Simulation summary

Cu2SnBi (10-10) in P-3m1 (11.0 Å thin film) was studied in r2SCAN, where its work function equals 4.30 eV.

A two-dimensional crystal of TaTi2Sn2Se10 in C2/m (1-layer-thick film) was studied in LDA (remark: doubtful: the cells may differ in a second way, such as a distortion that only some of them made, so their differences needn't come from the stated change), where its average DOS within approximately ±0.2 eV of the Fermi level equals 0.357 states/eV per atom.

Within PBEsol, In_Sn (site 3 of 4) in ZrMn6AlSn5 in P-6m2 (substitution level 1/15) is found to have a lattice constant a of 5.263 Å, a lattice parameter c of 8.753 Å, a ⟨d⟩ from the doped site to its 15 NNs of 3.059 Å and a relative change in mean atomic volume of 0.098 %.

Co4PdNi in P-6m2 was studied in PET-OMat-S (machine-learned potential), where its E_f equals 0.05 eV/atom.

Within MACE-MPA-0 (machine-learned potential), Cr4FeAl6 in Immm (remark: not the ground state) is found to have a maximum zone-centre phonon frequency ω_max of the modelled cell of 376.4 1/cm and an E_mix (ref. Fe5Al6 and Cr5Al6, both Immm) of -27.14 meV/atom.

Ag_Cd in Mg4CdZnS6 in P2/m (substitution level 1/4) was studied in HISS, where its calculated widest DOS gap near the Fermi level EF equals 1.580 eV, its calculated energy gap between occupied and unoccupied states equals 0.928 eV, its total magnetization of the cell equals 1 μB and its maximum local spin moment equals 0.299 μB.

Within PBEsol, TbPt2In (10-10) in P63/mmc (3.9 Å thin film) is found to have a surface energy per unit area of 1.74 J m-2.

Within WC, Sc4AgIn2Ga in R-3m (remark: doubtful: it includes the strain energy of another functional's geometry) is found to have an E_f of -0.47 eV/atom.

Within MGGAC, Pd3Ag2Sn (010) in Cmmm (6.1 Å thin film) is found to have a work function of 4.37 eV.

Within PBEsol, titanium monosilicide in Cmmm is found to have a cell volume per atom of 14.1 Å3/atom.

HfCoSi (001) in Pnma (10.5 Å thin film) was studied in PBEsol, where its average DOS within approximately ±0.2 eV of the Fermi level equals 0.855 states/eV per atom.

MgZnGa2Al2O8 in Imm2 was studied in PBEsol, where its compression modulus equals 189 GPa.